First-principles data

HSE predicts that a near-interfacial V_Si center in a Si₃N₄-on-Si(001) stack (3.8 Å into Si from interface 1, 4-fold Si-coordinated site) (remark: one site in one model; the defect moves or rebonds away from this site; includes a wider rearrangement of the stack; its rebonding leaves an atom further out short of a bond; not converged with the cell's size; this method missed its lab check) has a vertical charge transition level above the Si VBM (charge -1 → -2) of 1.32 eV, an E_rel (q: -1 → -2, after the vertical transition) of 0.35 eV, a vertical charge transition level above the Si VBM (charge -2 → -1) of 0.76 eV, an E_rel (q: -2 → -1, after the vertical transition) of 0.22 eV and a ΔQ = (Σ mi ΔR_i²)^½ between charge states -1 and -2 of 2.7 amu^½ Å.
HSE gives an O vacancy near the interface of ZrO2/SiO2 on Si(001) (4.7 Å into the amorphous ZrO2 from interface 3, the second interface of SiO2 with ZrO2, at a site bonded to 3 Zr) (remark: one site in one model; one charge is only metastable; the glass itself may hold the carrier; not converged with the cell's size; this method missed its lab check; includes rebonding) a vertical charge transition level above the Si VBM (charge -1 → 0) of 0.33 eV, an E_rel (q: -1 → 0, after the vertical transition) of 0.95 eV and a ΔQ = (Σ mi ΔR_i²)^½ between charge states 0 and -1 of 4.5 amu^½ Å.